| formula | symmetry | system | functional | result |
|---|---|---|---|---|
| Ti4Nb3 | P21/m | neutral Ti vacancy (site 2 of 4), 28-atom cell | DFT (r2SCAN) | DOS within ~0.4 eV of EF 1.304 states/eV per atom |
| monoclinic Ba4CuAu2 | C2/m | - | PBEsol+D3(BJ) | DOS within ~0.4 eV of EF 0.782 states/eV per atom |
| triclinic ZnCu2Al2Te6 | P1 | - | GAM | DOS within ~0.4 eV of EF 0.467 states/eV per atom |
| orthorhombic Fe3CoPtNi3 | Fmmm | neutral V_Pt, cell size N_atoms = 32 | BEEF-vdW | DOS within ~0.4 eV of EF 0.887 states/eV per atom; spin polarization near the Fermi level -51.59 %; total spin magnetic moment of the cell 47.13 μ_B; largest on-site spin moment 2.786 μ_B |